Computed values

Calculations on ordered Hf0.5Ti0.5Br3 (space group P-31m) with r²SCAN+D3(BJ) yield a unit-cell edge length a of 6.671 Å, a c lattice constant of 6.079 Å, a ρ_calc of 5.001 g/cm3, a nearest-neighbor distance averaged over all atoms of 2.606 Å and an average distance between Br and its 2 nearest neighbours of 2.615 Å.